[collision-limit rate theory on ωB97M-V//ωB97X-D3(BJ)] gas-phase reaction AlCl3 + CH3OH → Al(CH3O)Cl2 + HCl (remark: this method missed its lab check on rates; no saddle was found, and the real rate may be far lower; the pair may be trapped as a complex): common logarithm of an upper bound on the high-pressure-limit reaction probability per collision at 100 °C = -2.1, common logarithm of an upper bound on the high-pressure-limit reaction probability per collision at 200 °C = -1.8, common logarithm of an upper bound on the high-pressure-limit reaction probability per collision at 300 °C = -1.5, common logarithm of an upper bound on the high-pressure-limit reaction probability per collision at 400 °C = -1.4
[ωB97M-V//ωB97X-D3(BJ)] gas-phase dissociative ionization e⁻ + SbPhCl2 → SbPhCl + Cl⁺ + 2 e⁻ (remark: not checked against measurements): reaction threshold energy from thermochemistry at 0 K = 16.36 eV